At the DD-PBE0 on HSE06 geometries level, Li on Ga's site next to Ti on Ga's site in beta-Ga2O3 in C2/m (charge +2, spin 3/2, on the Ga site with 4 O at a mean 1.84 Å and the Ga site with 6 O at a mean 2.00 Å, about Cs symmetry, nucleus: O with 1 Li at 1.93 Å and 2 Ga at 2.03 Å, with the most spin) (remark: the ground state is unsure) shows a ¹⁷O Fermi contact term of -16.8 MHz, a uniaxial hyperfine constant b of the oxygen-17 nucleus (A∥ = a + 2b) of -45.0 MHz, an e²qQ/h for ¹⁷O of -15.0 MHz and an atomic spin population (Voronoi partitioning) of 0.936 electrons. According to PBEsol on HSE06 geometries, Ga on Al's site next to La on Al's site in α-Al2O3 in R-3c (charge +2, spin 1, about C1 symmetry, nucleus: O with 3 Al at 1.86 to 1.95 Å, 1 O at 2.11 Å and 1 La at 2.23 Å, 5.31 Å from the atom with the most spin) has a ¹⁷O Fermi contact term of -23.0 MHz, a uniaxial hyperfine constant b of the oxygen-17 nucleus (A∥ = a + 2b) of -24.0 MHz, an e²qQ/h for ¹⁷O of -3.62 MHz and an atomic spin population (Voronoi partitioning) of 0.294 electrons. According to DD-PBE0 on HSE06 geometries, an Y atom occupying a Zr lattice site (Y_Zr) in m-ZrO₂ (charge +1, spin 1, about C1 symmetry, nucleus: O with 3 Zr at 2.07 to 2.17 Å, 2.66 Å from the atom with the most spin) (remark: a lower, rearranged state exists) has a ¹⁷O Fermi contact term of -4.68 MHz, a uniaxial hyperfine constant b of the oxygen-17 nucleus (A∥ = a + 2b) of -5.54 MHz, an e²qQ/h for ¹⁷O of 0.90 MHz and an atomic spin population (Voronoi partitioning) of 0.065 electrons. According to DD-PBE0 on HSE06 geometries, Au on Hf's site in HfZrO4 in Pc (polar orthorhombic phase, Hf and Zr in alternate (001) planes, charge -2, spin 1/2, about C1 symmetry, nucleus: O with 2 Zr at 2.10 to 2.30 Å and 2 Hf at 2.15 to 2.23 Å, 4.46 Å from the atom with the most spin) has a ¹⁷O Fermi contact term of -3.71 MHz, a uniaxial hyperfine constant b of the oxygen-17 nucleus (A∥ = a + 2b) of -1.46 MHz, an e²qQ/h for ¹⁷O of -1.43 MHz and an atomic spin population (Voronoi partitioning) of 0.009 electrons. According to DD-PBE0 on HSE06 geometries, Sc on Hf's site in HfO2 in Pca21 (charge +1, spin 1, about C1 symmetry, nucleus: O with 1 Sc at 2.15 Å and 2 Hf at 2.23 to 2.25 Å, with the most spin, mean of 2 alike) (remark: a lower, rearranged state exists; the electron may be partly the host's own) has a ¹⁷O Fermi contact term of -21.9 MHz, a uniaxial hyperfine constant b of the oxygen-17 nucleus (A∥ = a + 2b) of -59.3 MHz, an e²qQ/h for ¹⁷O of -13.4 MHz and an atomic spin population (Voronoi partitioning) of 0.791 electrons. According to HSE06, Tc on Ge's site in rutile GeO2 in P42/mnm (charge -1, spin 1, about D2h symmetry, nucleus: O with 2 Ge at 1.84 Å and 1 Tc at 2.00 Å, 2.0 Å from the atom with the most spin, mean of 2 alike) has a ¹⁷O Fermi contact term of 4.29 MHz, a uniaxial hyperfine constant b of the oxygen-17 nucleus (A∥ = a + 2b) of -2.78 MHz, an e²qQ/h for ¹⁷O of 7.16 MHz, a nuclear quadrupole coupling asymmetry η of 0.38, an atomic spin population (Voronoi partitioning) of 0.068 electrons and an integrated s spin density inside the atomic PAW sphere of -0.001 electrons. At the DD-PBE0 on HSE06 geometries level, a complex of a P atom occupying a Si lattice site and a B atom occupying a Si lattice site (P_Si–B_Si) in sinoite (Si₂N₂O) (charge -1, spin 1/2, about C1 symmetry, nucleus: O with 1 Si at 1.63 Å and 1 P at 1.65 Å, 1.65 Å from the atom with the most spin) (remark: this charge is never the stable one) shows a ¹⁷O Fermi contact term of -128 MHz, a uniaxial hyperfine constant b of the oxygen-17 nucleus (A∥ = a + 2b) of -14.9 MHz, an e²qQ/h for ¹⁷O of -7.21 MHz and an atomic spin population (Voronoi partitioning) of 0.111 electrons. According to PBEsol on HSE06 geometries, a complex of a Na atom occupying a Mg lattice site and a N atom occupying an O lattice site (Na_Mg–N_O) in rocksalt MgO (charge -1, spin 1/2, about C4v symmetry, nucleus: O with 6 Mg at 2.08 to 2.13 Å, 3.01 Å from the atom with the most spin, mean of 4 alike) has a ¹⁷O Fermi contact term of 1.85 MHz, a uniaxial hyperfine constant b of the oxygen-17 nucleus (A∥ = a + 2b) of -0.17 MHz, an e²qQ/h for ¹⁷O of 0.37 MHz and an atomic spin population (Voronoi partitioning) of -0.002 electrons. At the PBEsol on HSE06 geometries level, Mg on In's site next to Zr on In's site in bixbyite In2O3 in Ia-3 (charge +1, spin 1/2, on the In site with 6 O at a mean 2.18 Å and the In site with 6 O at a mean 2.19 Å, about C1 symmetry, nucleus: O with 1 Mg at 2.19 Å and 2 In at 2.19 to 2.29 Å, with the most spin) shows a ¹⁷O Fermi contact term of -21.6 MHz, a uniaxial hyperfine constant b of the oxygen-17 nucleus (A∥ = a + 2b) of -76.1 MHz, an e²qQ/h for ¹⁷O of -8.20 MHz and an atomic spin population (Voronoi partitioning) of 0.519 electrons. At the r2SCAN on HSE06 geometries level, Mn on Ti's site in rutile TiO2 in P42/mnm (charge -1, spin 2, about D2h symmetry, nucleus: O with 2 Ti at 1.89 to 1.98 Å and 1 Mn at 1.95 Å, 1.95 Å from the atom with the most spin, mean of 4 alike) (remark: in a test radical the isotropic part was over 25% off the all-electron value) shows a ¹⁷O Fermi contact term of -2.05 MHz and a uniaxial hyperfine constant b of the oxygen-17 nucleus (A∥ = a + 2b) of 1.62 MHz. According to r2SCAN on HSE06 geometries, a complex of Si on the Hf site and a N atom occupying an O lattice site (Si_Hf–N_O) in tetragonal HfSiO₄ in I4₁/amd (charge -2, spin 1/2, about C1 symmetry, nucleus: O with 2 Si at 1.65 to 1.79 Å and 1 Hf at 2.22 Å, 1.79 Å from the atom with the most spin) (remark: in a test radical the isotropic part was over 25% off the all-electron value) has a ¹⁷O Fermi contact term of -20.6 MHz and a uniaxial hyperfine constant b of the oxygen-17 nucleus (A∥ = a + 2b) of -6.25 MHz. According to DD-PBE0 on HSE06 geometries, a Re atom occupying a Ti lattice site (Re_Ti) in tetragonal SrTiO₃ in I4/mcm (charge +2, spin 1/2, about C1 symmetry, nucleus: O with 1 Re at 1.91 Å, 1 Ti at 2.09 Å and 2 Sr at 2.73 Å, 1.91 Å from the atom with the most spin, mean of 2 alike) (remark: some of the distortion may be the host's own) has a ¹⁷O Fermi contact term of -3.08 MHz, a uniaxial hyperfine constant b of the oxygen-17 nucleus (A∥ = a + 2b) of -13.0 MHz, an e²qQ/h for ¹⁷O of -2.72 MHz and an atomic spin population (Voronoi partitioning) of 0.082 electrons.